Simulation summary

[r2SCAN+SOC] CaAgBi (Cmc2_1), neutral Ca monovacancy (V_Ca), relative to the pure elements, supercell of 24 atoms (remark: doubtful: it includes the strain energy of another functional's geometry): E_form = 2.4 eV
[PET-MAD-S 1.6 (machine-learned potential)] HfPd6Zn5 (Cmmm), neutral Pd monovacancy (V_Pd) (next to 2 Hf, 4 Pd and 6 Zn), relative to the pure elements, supercell of 36 atoms: E_form = 2.0 eV
[MACE-MPA-0 (machine-learned potential)] Hf3ZrS5Te3 (P3m1), neutral antisite Te on the S sublattice (Te_S) (site 1 of 5), relative to the pure elements, supercell of 48 atoms (remark: doubtful: it includes the strain energy of another functional's geometry): E_form = 1.3 eV
[GGA-PBEsol] TiMo5Al2 (P-4m2), neutral Ti monovacancy (V_Ti), relative to the pure elements, supercell of 32 atoms: E_form = 4.0 eV
[HSE] Y2RhAl8 (P4/mmm), neutral interstitial He atom (He_i), relative to the pure elements, supercell of 33 atoms (remark: doubtful: it includes the strain energy of another functional's geometry): E_form = 1.4 eV
[vdW-DF2] V2Ni13 (P-1), neutral vanadium monovacancy (v_V), Ni-rich case, periodic cell with 30 atoms (remark: doubtful: it includes the strain energy of another functional's geometry): E_form = 1.1 eV
[HSE] Sr3VSi2O8 (P-3m1), neutral Si monovacancy (v_Si), relative to the pure elements, supercell of 42 atoms (remark: doubtful: it includes the strain energy of another functional's geometry): E_form = 6.6 eV
[GGA-PBEsol] Ti3InS6 (R-3), neutral In monovacancy (V_In), relative to the pure elements, supercell of 40 atoms: E_form = 0.6 eV